First-principles data

At the LAK on r2SCAN geometries level, an In atom (bonded to 6 O; 2.61 Å from the defect) at interstitial H (charge +1; as a hydroxyl; nearest metals In at 2.6 Å, Zn at 2.6 Å, In at 2.6 Å, Ga at 2.7 Å and Zn at 2.9 Å) in InGaZnO4 quenched into the amorphous state at 3 K ps⁻¹ (remark: such values missed their lab check, which had only other elements; a learned potential made the glass; includes a lasting rearrangement of the glass) shows a C_Q (e²qQ/h) of ¹¹⁵In of -180 MHz.